two-atom system of uncharged F and S in free space, zero of energy at infinitely separated atoms, lowest electronic state obtained by scalar-relativistic PBE0 (remark: not checked against measurements) => interatomic potential energy U(r) at r = 1.4 Å -2.802 eV
an isolated pair of neutral Lu and Ir atoms, lowest electronic state found, relative to the separate atoms by scalar-relativistic Hartree-Fock (remark: not checked against measurements; lacks spin-orbit coupling, which matters here) => interatomic potential energy U(r) at r = 1.1 Å 162.9 eV, interatomic potential energy U(r) at r = 1.2 Å 99.27 eV, interatomic potential energy U(r) at r = 1.3 Å 60.45 eV, interatomic potential energy U(r) at r = 1.4 Å 36.41 eV, interatomic potential energy U(r) at r = 1.5 Å 21.53 eV, interatomic potential energy U(r) at r = 1.6 Å 12.43 eV
an isolated pair of neutral Ar and Ta atoms, lowest electronic state found, relative to the separate atoms by scalar-relativistic PBE0 (remark: not checked against measurements; lacks spin-orbit coupling, which matters here) => interatomic potential energy U(r) at r = 1 Å 141.9 eV, interatomic potential energy U(r) at r = 1.1 Å 93.76 eV, interatomic potential energy U(r) at r = 1.2 Å 62.55 eV, interatomic potential energy U(r) at r = 1.3 Å 42.10 eV, interatomic potential energy U(r) at r = 1.4 Å 28.52 eV, interatomic potential energy U(r) at r = 1.5 Å 19.36 eV
two-atom system of uncharged Cs and W in free space, zero of energy at infinitely separated atoms, lowest electronic state obtained by scalar-relativistic r2SCAN (remark: not checked against measurements) => interatomic potential energy U(r) at r = 0.4 Å 8613.2 eV, interatomic potential energy U(r) at r = 0.45 Å 5960.5 eV, interatomic potential energy U(r) at r = 0.5 Å 4271.2 eV, interatomic potential energy U(r) at r = 0.6 Å 2353.5 eV, interatomic potential energy U(r) at r = 0.7 Å 1354.3 eV, interatomic potential energy U(r) at r = 0.8 Å 806.3 eV
two-atom system of uncharged Al and Cu in free space, zero of energy at infinitely separated atoms, lowest electronic state obtained by scalar-relativistic Hartree-Fock (remark: not checked against measurements) => interatomic potential energy U(r) at r = 1.8 Å 1.971 eV, interatomic potential energy U(r) at r = 2 Å 0.711 eV
two-atom system of uncharged Ca and Sb in free space, zero of energy at infinitely separated atoms, lowest electronic state obtained by scalar-relativistic r2SCAN (remark: not checked against measurements) => interatomic potential energy U(r) at r = 0.25 Å 10499.3 eV, interatomic potential energy U(r) at r = 0.3 Å 6884.4 eV, interatomic potential energy U(r) at r = 0.35 Å 4642.4 eV, interatomic potential energy U(r) at r = 0.4 Å 3261.2 eV, interatomic potential energy U(r) at r = 0.45 Å 2370.2 eV, interatomic potential energy U(r) at r = 0.5 Å 1774.9 eV
an isolated pair of neutral Ne and La atoms, lowest electronic state found, relative to the separate atoms by scalar-relativistic CCSD(T) (remark: not checked against measurements) => interatomic potential energy U(r) at r = 0.5 Å 1056.4 eV, interatomic potential energy U(r) at r = 0.6 Å 620.3 eV, interatomic potential energy U(r) at r = 0.7 Å 378.9 eV, interatomic potential energy U(r) at r = 0.8 Å 229.6 eV, interatomic potential energy U(r) at r = 0.9 Å 140.9 eV, interatomic potential energy U(r) at r = 1 Å 89.21 eV
two-atom system of uncharged Nb and Lu in free space, zero of energy at infinitely separated atoms, lowest electronic state obtained by scalar-relativistic ωB97M-V (remark: not checked against measurements) => interatomic potential energy U(r) at r = 0.35 Å 9789.5 eV, interatomic potential energy U(r) at r = 0.4 Å 6704.3 eV, interatomic potential energy U(r) at r = 0.45 Å 4712.5 eV, interatomic potential energy U(r) at r = 0.5 Å 3332.6 eV, interatomic potential energy U(r) at r = 0.6 Å 1732.5 eV, interatomic potential energy U(r) at r = 0.7 Å 977.4 eV
two-atom system of uncharged Sr and Tl in free space, zero of energy at infinitely separated atoms, lowest electronic state obtained by scalar-relativistic LDA (remark: not checked against measurements) => interatomic potential energy U(r) at r = 0.8 Å 697.1 eV, interatomic potential energy U(r) at r = 0.9 Å 429.3 eV, interatomic potential energy U(r) at r = 1 Å 271.0 eV
an isolated pair of neutral Sr and Te atoms, lowest electronic state found, relative to the separate atoms by scalar-relativistic CCSD(T) (remark: not checked against measurements) => interatomic potential energy U(r) at r = 2.6 Å -2.079 eV
two-atom system of uncharged Li and Sr in free space, zero of energy at infinitely separated atoms, lowest electronic state obtained by scalar-relativistic Hartree-Fock (remark: not checked against measurements) => interatomic potential energy U(r) at r = 0.1 Å 7943.7 eV, interatomic potential energy U(r) at r = 0.125 Å 5507.3 eV, interatomic potential energy U(r) at r = 0.15 Å 3987.8 eV, interatomic potential energy U(r) at r = 0.2 Å 2301.7 eV, interatomic potential energy U(r) at r = 0.25 Å 1474.6 eV, interatomic potential energy U(r) at r = 0.3 Å 1021.1 eV
two-atom system of uncharged B and Rh in free space, zero of energy at infinitely separated atoms, lowest electronic state obtained by scalar-relativistic Hartree-Fock (remark: not checked against measurements) => interatomic potential energy U(r) at r = 0.9 Å 52.59 eV, interatomic potential energy U(r) at r = 1 Å 28.92 eV, interatomic potential energy U(r) at r = 1.1 Å 15.39 eV, interatomic potential energy U(r) at r = 1.2 Å 7.626 eV, interatomic potential energy U(r) at r = 1.3 Å 3.213 eV, interatomic potential energy U(r) at r = 1.4 Å 0.799 eV
two-atom system of uncharged Li and Ag in free space, zero of energy at infinitely separated atoms, lowest electronic state obtained by scalar-relativistic CCSD(T) (remark: not checked against measurements) => interatomic potential energy U(r) at r = 0.1 Å 9486.2 eV, interatomic potential energy U(r) at r = 0.125 Å 6532.9 eV, interatomic potential energy U(r) at r = 0.15 Å 4738.5 eV, interatomic potential energy U(r) at r = 0.2 Å 2798.9 eV, interatomic potential energy U(r) at r = 0.25 Å 1813.3 eV, interatomic potential energy U(r) at r = 0.3 Å 1215.7 eV
two-atom system of uncharged Fe and Os in free space, zero of energy at infinitely separated atoms, lowest electronic state obtained by scalar-relativistic PBE0 (remark: not checked against measurements; lacks spin-orbit coupling, which matters here) => interatomic potential energy U(r) at r = 1.6 Å 3.855 eV, interatomic potential energy U(r) at r = 1.8 Å 0.201 eV, interatomic potential energy U(r) at r = 2 Å -1.347 eV
two-atom system of uncharged Te and Tl in free space, zero of energy at infinitely separated atoms, lowest electronic state obtained by scalar-relativistic Hartree-Fock (remark: not checked against measurements) => interatomic potential energy U(r) at r = 0.4 Å 9019.3 eV, interatomic potential energy U(r) at r = 0.45 Å 6333.5 eV, interatomic potential energy U(r) at r = 0.5 Å 4608.9 eV, interatomic potential energy U(r) at r = 0.6 Å 2606.3 eV, interatomic potential energy U(r) at r = 0.7 Å 1522.6 eV, interatomic potential energy U(r) at r = 0.8 Å 924.3 eV
an isolated pair of neutral Be and N atoms, lowest electronic state found, relative to the separate atoms by scalar-relativistic ωB97M-V (remark: not checked against measurements) => interatomic potential energy U(r) at r = 0.6 Å 54.46 eV, interatomic potential energy U(r) at r = 0.7 Å 35.20 eV, interatomic potential energy U(r) at r = 0.8 Å 21.01 eV, interatomic potential energy U(r) at r = 0.9 Å 11.09 eV, interatomic potential energy U(r) at r = 1 Å 5.092 eV, interatomic potential energy U(r) at r = 1.1 Å 1.711 eV
two-atom system of uncharged Mn and In in free space, zero of energy at infinitely separated atoms, lowest electronic state obtained by scalar-relativistic CCSD(T) (remark: not checked against measurements) => interatomic potential energy U(r) at r = 2.4 Å 0.208 eV, interatomic potential energy U(r) at r = 2.6 Å -0.188 eV
two-atom system of uncharged Rh and Ta in free space, zero of energy at infinitely separated atoms, lowest electronic state obtained by scalar-relativistic r2SCAN (remark: not checked against measurements; lacks spin-orbit coupling, which matters here) => interatomic potential energy U(r) at r = 1.1 Å 130.6 eV, interatomic potential energy U(r) at r = 1.2 Å 77.62 eV, interatomic potential energy U(r) at r = 1.3 Å 44.75 eV, interatomic potential energy U(r) at r = 1.4 Å 24.36 eV, interatomic potential energy U(r) at r = 1.5 Å 11.83 eV, interatomic potential energy U(r) at r = 1.6 Å 4.236 eV
two-atom system of uncharged B and N in free space, zero of energy at infinitely separated atoms, lowest electronic state obtained by scalar-relativistic r2SCAN (remark: not checked against measurements) => interatomic potential energy U(r) at r = 0.6 Å 66.16 eV, interatomic potential energy U(r) at r = 0.7 Å 35.14 eV, interatomic potential energy U(r) at r = 0.8 Å 16.42 eV, interatomic potential energy U(r) at r = 0.9 Å 5.686 eV, interatomic potential energy U(r) at r = 1 Å -0.230 eV, interatomic potential energy U(r) at r = 1.1 Å -3.147 eV
two-atom system of uncharged Ca and Ni in free space, zero of energy at infinitely separated atoms, lowest electronic state obtained by scalar-relativistic PBE0 (remark: not checked against measurements) => interatomic potential energy U(r) at r = 0.2 Å 10456.4 eV, interatomic potential energy U(r) at r = 0.25 Å 6430.2 eV, interatomic potential energy U(r) at r = 0.3 Å 4122.4 eV, interatomic potential energy U(r) at r = 0.35 Å 2769.7 eV, interatomic potential energy U(r) at r = 0.4 Å 1949.2 eV, interatomic potential energy U(r) at r = 0.45 Å 1423.3 eV
an isolated pair of neutral In and Xe atoms, lowest electronic state found, relative to the separate atoms by scalar-relativistic MP2 (remark: not checked against measurements) => interatomic potential energy U(r) at r = 2 Å 8.436 eV, interatomic potential energy U(r) at r = 2.2 Å 4.432 eV, interatomic potential energy U(r) at r = 2.4 Å 2.323 eV, interatomic potential energy U(r) at r = 2.6 Å 1.192 eV, interatomic potential energy U(r) at r = 2.8 Å 0.581 eV, interatomic potential energy U(r) at r = 3 Å 0.254 eV
an isolated pair of neutral Ag and Os atoms, lowest electronic state found, relative to the separate atoms by scalar-relativistic PBE0 (remark: not checked against measurements) => interatomic potential energy U(r) at r = 0.9 Å 422.6 eV, interatomic potential energy U(r) at r = 1 Å 258.4 eV
two-atom system of uncharged Tc and In in free space, zero of energy at infinitely separated atoms, lowest electronic state obtained by scalar-relativistic ωB97M-V (remark: not checked against measurements) => interatomic potential energy U(r) at r = 0.8 Å 588.3 eV, interatomic potential energy U(r) at r = 0.9 Å 359.5 eV, interatomic potential energy U(r) at r = 1 Å 229.4 eV, interatomic potential energy U(r) at r = 1.1 Å 150.3 eV, interatomic potential energy U(r) at r = 1.2 Å 99.53 eV, interatomic potential energy U(r) at r = 1.3 Å 66.11 eV
an isolated pair of neutral Cl and Sb atoms, lowest electronic state found, relative to the separate atoms by scalar-relativistic r2SCAN (remark: not checked against measurements) => interatomic potential energy U(r) at r = 0.6 Å 932.6 eV, interatomic potential energy U(r) at r = 0.7 Å 555.7 eV, interatomic potential energy U(r) at r = 0.8 Å 340.8 eV, interatomic potential energy U(r) at r = 0.9 Å 218.8 eV, interatomic potential energy U(r) at r = 1 Å 145.6 eV, interatomic potential energy U(r) at r = 1.1 Å 98.55 eV